At the r²SCAN level, Mg3Cu4Al7 (C2/m) shows a real part ε_1 of the complex permittivity for 633 nm light of -20 and an absorptive part ε_2 of the complex permittivity for 633 nm light of 33.
According to r²SCAN, Ca3Au2Zn (Pnma) has a density of states at the Fermi level with spin-orbit coupling of 0.58 per eV per atom.
According to r²SCAN, La₃NiGa₁₀ (Pmmm) has an average Bader volume per La atom of 23.3 Å³, an average Bader volume per Ni atom of 14.9 Å³ and an average Bader volume per Ga atom of 20.1 Å³.
At the r²SCAN level, Zr₂TaRu₅Si₂ (P4/mbm) shows an absorption cross section per particle volume (C_abs/V) for a small sphere immersed in water, 400 to 700 nm of 7.2 μm²/μm³ and an absorption cross section per particle volume (C_abs/V) for a small sphere immersed in water, 700 to 1350 nm of 2.8 μm²/μm³.